r²SCAN gives the intermetallic PtNi3Al4 (100) surface (space group Cmmm, no. 65) (5.8 Å thick film) an E_vac − E_F of 4.12 eV. rev-vdW-DF2 predicts that a sheet of 1T-hafnium disulfide (space group P-3m1, no. 164) (number of layers: 2) has an energy of cleavage of 0.43 J m-2. PBEsol gives a neutral oxygen vacancy (site 3 of 3) in hafnium titanium oxide (HfTi3O8) (space group C2/m, no. 12) (periodic cell with 36 atoms) a mean outward relaxation of the nearest neighbours around the defect of 0.278 Å and a largest atomic shift in the host crystal of 0.339 Å. LDA gives the (11-20) surface of 15R-ZnS (space group R3m) (5.8 Å film) a theoretical E_g of 2.48 eV. In experiments on bulk ZnS (sphalerite, F-43m), the band gap is 3.6 eV (at Γ). vdW-DF2 predicts that a (0001) slab of Sc2O3 (scandium oxide) (space group R-3c, no. 167) (9.4 Å thick film) has a CBM depth below vacuum of 4.20 eV. vdW-DF-C09 predicts that a bismuth substitutional on selenium in 1T-hafnium diselenide (space group P-3m1, no. 164) (substituted fraction x = 1/18) (remark: doubtful: it includes the strain energy of another functional's geometry) has an energy of substitution of 2.83 eV. PBE predicts that a neutral Li-on-Nb antisite in Li2TaNbO6 (space group R3) (40-atom cell) has a mean outward relaxation of the nearest neighbours around the defect of 0.218 Å and a largest atomic shift in the host crystal of 0.396 Å. PBE+D3(BJ) predicts that a sheet of Ti2Cl3Br3 (space group Cm, no. 8) (1 ML) has a total magnetic moment per atom of 0.25 Bohr magnetons per atom. PBE+D3(BJ) gives the (010) surface of KSb2 (space group C2/m) (6.3 Å film) a CBM depth below vacuum of 2.35 eV. PBE gives a gallium substitutional on cobalt in CoNiGeSi (space group Pmn21, no. 31) (dopant: Ga, 25%) a density of states N(E) averaged over approximately E_F ± 0.4 eV of 0.355 states/eV per atom. LDA predicts that the hcp copper (0001) surface (space group P63/mmc, no. 194) (8.3 Å thick film) has a surface energy per unit area of 2.18 J m-2. Measurements on Cu (Fm-3m) find a mean surface energy of 1.7 J/m² (approximate, solid-vapour). LDA gives N substituting for O (next to 1 Ge and 2 Si) in GeSiO4 (space group Pmn21) (12.5% N) a net magnetic moment of the simulation cell (spin only) of 0.997 Bohr magnetons and a maximum spin magnetic moment on a single atom of 0.298 Bohr magnetons. r²SCAN predicts that ZnCd3TeSe2S (space group Cm, no. 8) has an electron effective mass of 0.11 m₀. LDA predicts that indium gallium oxide (InGaO3) (space group R3, no. 146) (remark: doubtful: it includes the strain energy of another functional's geometry) has a formation energy from the elements of -1.93 eV per atom. PBE gives the (10-10) surface of TiVC2 (space group R-3m) (4.3 Å film) an average nearest-neighbor distance of 1.962 Å, a separation of the film's two opposite outermost atomic planes of 3.618 Å and a minimum interatomic distance of 1.873 Å. PBEsol gives an antimony substitutional on molybdenum in a sheet of tantalum molybdenum sulfide (TaMoS4) (dopant: Sb, 25%) a thickness t measured between outermost atomic centres of 3.168 Å, an average nearest-neighbor distance at the 6-coordinate dopant site of 2.610 Å and a change in the in-plane area per atom of 3.012 %.